DFT results

[a fit to the RPA's screening (on r2SCAN's bands)] rhombohedral KNbTe2 [No. 160]: inverse screening length μ = 1.22 Å⁻¹
[a fit to the RPA's screening (on r2SCAN's bands)] tetragonal MnRhZr2Te2 [No. 115]: inverse screening length μ = 1.41 Å⁻¹
[a fit to the RPA's screening (on r2SCAN's bands)] orthorhombic CaMg2P2 [No. 62]: inverse screening length μ = 1.18 Å⁻¹
[a fit to the RPA's screening (on r2SCAN's bands)] monoclinic MgCd2PI3 [No. 6]: inverse screening length μ = 1.13 Å⁻¹
[a fit to the RPA's screening (on r2SCAN's bands)] lithium niobite (LiNbO2): inverse screening length μ = 1.43 Å⁻¹
[a fit to the RPA's screening (on r2SCAN's bands)] Na3NbO4 [P2/c]: inverse screening length μ = 1.35 Å⁻¹
[a fit to the RPA's screening (on r2SCAN's bands)] tetragonal LiBe2GaSe4 [No. 82]: inverse screening length μ = 1.22 Å⁻¹
[a fit to the RPA's screening (on r2SCAN's bands)] ZnTe (zinc telluride): inverse screening length μ = 1.17 Å⁻¹
[a fit to the RPA's screening (on r2SCAN's bands)] monoclinic Hg3ZnAu8O16 [No. 5]: inverse screening length μ = 1.41 Å⁻¹
[a fit to the RPA's screening (on r2SCAN's bands)] tetragonal BeAl2SiAs4 [No. 82]: inverse screening length μ = 1.21 Å⁻¹
[a fit to the RPA's screening (on r2SCAN's bands)] tetragonal ScGaO3 [No. 119]: inverse screening length μ = 1.43 Å⁻¹
[a fit to the RPA's screening (on r2SCAN's bands)] CuAlO2 [Pna21]: inverse screening length μ = 1.38 Å⁻¹